First-principles data

| Crystal | Symmetry | Functional | Remark | Net moment [μB/atom] |
|---|---|---|---|---|
| RbB2PO6 | I4_1/acd | DFT-r2SCAN | - | 0.00 |
| NdCrSe3 | Pnma | DFT-r2SCAN | 4f moments left out | 0.00 |
| LiAlO2 | Pna2_1 | DFT-r2SCAN | - | 0.00 |
| Sr2LaO3 | I4/mmm | r²SCAN+rVV10 | - | 0.00 |
| Be2Al3BS8 | P-4 | DFT-HSE06 | - | 0.00 |
| CuPt-ordered In0.5Al0.5P | - | DFT-r2SCAN | - | 0.00 |
| MnAlSi | P4/mmm | r²SCAN+rVV10 | - | 0.00 |
| SrNiO3 | C2/c | r²SCAN+U+rVV10 | - | 0.00 |
| Ta4Nb2C5 | R-3m | DFT-r2SCAN | - | 0.00 |
| CsPdTe | Pnma | DFT-PBEsol | - | 0.00 |
| SmInN2 | R-3m | r²SCAN+rVV10 | 4f moments left out | 0.00 |
| Mn2AlHf2N5 | R3m | DFT-r2SCAN | - | 0.00 |
| Sr3Pb2Ti6SnO18 | Cm | DFT-r2SCAN | - | 0.00 |
| RbSrAsO3 | P2_13 | DFT-PBEsol | - | 0.00 |
| PbReO3F3 | R3 | r²SCAN+rVV10 | - | 0.00 |
| TiO | P-62m | DFT-PBEsol | - | 0.00 |
| Co2NiInSn2 | Cmmm | DFT-r2SCAN | - | 0.00 |
| (NH4)2SiF6 | I4/m | rev-vdW-DF2 | - | 0.00 |
| BaZnBe2(BO3)2F2 | P-3 | DFT-HSE06 | - | 0.00 |
| ordered Sn0.625Ge0.125Si0.25 | I-4 | DFT-r2SCAN | - | 0.00 |
| Sc2Tc3Si | R-3m | DFT-r2SCAN | - | 0.00 |
| CoSnTa2O8 | C2/c | r²SCAN+U | - | 0.00 |
| Li2PdSn | F-43m | DFT-r2SCAN | - | 0.00 |
| RbSnBi | P6_3mc | DFT-r2SCAN | - | 0.00 |